According to DFT-LDA, Cd2GeSiP4 (space group I-4) has a bulk modulus B of 85 GPa.